Computed values

r²SCAN+U predicts that TlCoPO4 (space group #4) (remark: the magnetic order is undecided) has a maximum on-site magnetic moment of 2.52 μ_B, a magnetisation μ_0M of 0.00 T and an energy of the lowest non-ferromagnetic order relative to the ferromagnetic state of -1 meV per magnetic atom.

DFT (r2SCAN) gives MnAl4C2 (space group #12) a maximum on-site magnetic moment of 3.77 μ_B, a magnetisation μ_0M of 0.00 T, a magnitude of the spin polarization at the Fermi level of 0.00 % and an energy of the lowest non-ferromagnetic order relative to the ferromagnetic state of -22 meV per magnetic atom.

r²SCAN+U gives Li7V2O6F3 (space group Cmcm) (remark: the magnetic order is undecided) a maximum on-site magnetic moment of 0.74 μ_B, a magnetisation μ_0M of 0.13 T and an energy of the lowest non-ferromagnetic order relative to the ferromagnetic state of -1 meV per magnetic atom.

hybrid DFT (HSE06) predicts that LaGd4Y3O8Te2F4 (space group #99) has a maximum on-site magnetic moment of 6.87 μ_B, a magnetisation μ_0M of 0.00 T and an energy of the lowest non-ferromagnetic order relative to the ferromagnetic state of -2 meV per magnetic atom.

DFT (r2SCAN) predicts that CsNi2Te2 (space group #139) has a maximum on-site magnetic moment of 0.54 μ_B, a magnetisation μ_0M of 0.00 T, a magnitude of the spin polarization at the Fermi level of 0.00 % and an energy of the lowest non-ferromagnetic order relative to the ferromagnetic state of -9 meV per magnetic atom.

r²SCAN+U gives Li2CuTiO4 (space group #12) a maximum on-site magnetic moment of 0.68 μ_B, a magnetisation μ_0M of 0.00 T and an energy of the lowest non-ferromagnetic order relative to the ferromagnetic state of -1.7 meV per magnetic atom.

DFT (r2SCAN) predicts that Co2Ni5Pd (space group P4/mmm) has a maximum on-site magnetic moment of 2.08 μ_B, a magnetisation μ_0M of 1.04 T, a magnitude of the spin polarization at the Fermi level of 66 % and an energy of the lowest non-ferromagnetic order relative to the ferromagnetic state of 60 meV per magnetic atom.

DFT (r2SCAN) gives SrBr3 (space group #167) a maximum on-site magnetic moment of 0.30 μ_B, a magnetisation μ_0M of 0.09 T, a magnitude of the spin polarization at the Fermi level of 63 % and an energy of the lowest non-ferromagnetic order relative to the ferromagnetic state of 6 meV per magnetic atom.